{"formula": "SnS₂ (tin disulfide)", "sg": "No. 58", "xc": "HSE06", "calculated smallest direct gap [eV]": 1.00, "experiment": "SnS2 (CdI2 type, P-3m1): smallest direct gap = 2.88 eV (single crystal, forbidden direct transitions, optical absorption)"}
{"formula": "Bi₂InS₄I", "sg": "No. 12", "xc": "HSE06", "calculated smallest direct gap [eV]": 2.14}
{"formula": "InSnSbO₆", "sg": "No. 149", "xc": "HSE06", "calculated smallest direct gap [eV]": 3.09}
{"formula": "K2CdP2O7", "sg": "C2/c", "xc": "HSE06", "calculated smallest direct gap [eV]": 5.92}
{"formula": "gamma-NH₄I", "xc": "r2SCAN+D4", "calculated smallest direct gap [eV]": 4.23}
{"formula": "Ag3ICl4", "sg": "C2/m", "xc": "r2SCAN+D4", "calculated smallest direct gap [eV]": 0.82}
{"formula": "Hf(CN₂)₂ (hafnium carbodiimide)", "sg": "No. 15", "xc": "HSE06", "calculated smallest direct gap [eV]": 3.84}
{"formula": "PSI", "sg": "Ama2", "xc": "HSE06+D3", "calculated smallest direct gap [eV]": 2.61, "calculated density [g/cm3]": 3.55}